DFT results

CSi3 (P-6m2), +2.25% (0001) biaxial strain; DFT-HSE06; V/N 15.3 Å³ per atom